DFT results

Q: What does r2SCAN give for La2CoGe in P21/m?
A: The PDOS(EF) of lanthanum 5d orbitals per eV per atom of La is 0.74, the PDOS(EF) of lanthanum 4f orbitals per eV per atom of La is 0.065, the PDOS(EF) of cobalt 3d orbitals per eV per atom of Co is 0.58, the PDOS(EF) of germanium 4s orbitals per eV per atom of Ge is 0.031 and the PDOS(EF) of germanium 4p orbitals per eV per atom of Ge is 0.31.